Computed values

r²SCAN+rVV10 predicts that a neutral Sb atom on Si's site in biaxially strained H-passivated Si(001)-2×1 (ε = −1.5%) (2.29 nm² cell) has a Hirshfeld charge of the Sb atom (in the second atomic layer) of 0.12 e and a Hirshfeld charge of the Sb atom (in the top atomic layer, without that site's H) of 0.06 e.